Calculated properties

formula & symmetry & case & functional & remark & result \\
\hline
PbSi$_{4}$Ge$_{5}$ & I-4m2, #119 & - & r²SCAN+SOC & doubtful: it includes the strain energy of another functional's geometry & enthalpy of formation 0.12 eV atom⁻¹ \\
Hf2ZrTiN4 & Cmmm & +3.6% shear strain between [001] and [010] & PET-OMAD-S (machine-learned potential) & - & strain energy E$_{s}$ 4.752 meV/atom; shear stress τ 3.850 GPa \\